Calculated properties

crystal, space group, theory, shear modulus [GPa], Young's modulus [GPa], Poisson ratio, density [g/cm³], hydrostatic bulk modulus [GPa], universal anisotropy index
CuFeP₂O₇, P1, r2SCAN+U, 46.6, 123, 0.32, 4.04, 98.5, 1.8
V3WMo4, P4/mmm, r²SCAN, 95.3, 254, 0.33, 10.2, 253, 0.55
La2BiTe, R-3m, r2SCAN+rVV10, 30.3, 77.0, 0.27, 7.27, 56.6, 2.5
NbVO₄, C2/c, r2SCAN+U, 43.0, 120, 0.39, 5.65, 161, 20
RbNbCl6, C2/c, r2SCAN+rVV10, 9.4, 23.7, 0.26, 3.05, 16.3, 0.21
La₄Pd₅Au₂, P2/m, r²SCAN, 25.2, 69.2, 0.37, 9.60, 88.8, 0.22
BiPt₂O₄, I4₁/a, r²SCAN, 49.4, 135, 0.36, 12.3, 165, 3.5
C₁₀H₈F₂O₂, P-1, r2SCAN+rVV10, 7.0, 18.3, 0.30, 1.72, 14.6, 2.2
TbRhGe, Pnma, r²SCAN, 57.2, 149, 0.30, 9.87, 127, 0.46
CaMn₂C₂, Fddd, r²SCAN, 67.2, 171, 0.27, 4.76, 123, 0.32
Cs₃KAg₂Sb₂, Pm, r2SCAN+rVV10, 6.9, 18.4, 0.33, 4.76, 17.7, 2.3
La3BN3, P4/mmm, r²SCAN, 59.9, 154, 0.28, 6.75, 116, 1.3